DFT results

Formula; Space group; Case; Theory; Calculated minimum direct band gap [eV]
F2OSe2Sr2Zn2; I4/mmm; on the lattice of Ba2Zn2OSe2F2; sX-LDA; 2.978
Pb2STe; R-3m; -; DFT-HSE06; 0.954